Calculated properties

| compound | system | functional | remark | average bond length at the Ba sites [Å] | d_min of Ba bonds [Å] | Ba-site ECoN | largest Ba displacement magnitude u_max from ideal positions [Å] | average bond length at the Ti sites [Å] | d_min of Ti bonds [Å] |
|---|---|---|---|---|---|---|---|---|---|
| perovskite (BaTiO3)_8 cell with 1 O missing and Mg occupying 1 of the Ti positions | lowest arrangement found, stress-free, space group Cm | r²SCAN+rVV10 | not checked against measurements | 2.829 | 2.736 | 11.4 | 0.11 | 1.950 | 1.754 |